| Crystal | Space group | Theory | Net magnetic moment [μB per atom] |
|---|---|---|---|
| tin(II) telluride | Pnma, orthorhombic | r²SCAN+rVV10 | 0.00 |
| InAlF4 | Imma | r2SCAN meta-GGA | 0.00 |
| BaGa2S6Si | P1, triclinic | HSE06 hybrid DFT | 0.00 |
| thallium(I) molybdate | C2, monoclinic | r²SCAN+U | 0.00 |